Computed values

Formula; Space group; Functional; Mean distance from the Hg site to its 4 nearest neighbours [Å]
Cd2Hg2S3Se; Cm; PBEsol; 2.580
Hg2SeTe; No. 3; PBEsol; 2.846
Hg4S3Te; No. 8; PBEsol; 2.625
Hg8Se2Te3S3; No. 6; PBE; 2.739
Hg6S2SeTe3; No. 8; LDA; 2.684
Hg3PbSe2Te2; No. 8; PBEsol; 2.759
Hg5MgS3Se3; No. 6; PBEsol; 2.601
Hg4CdMg3O8; No. 6; PBEsol; 2.247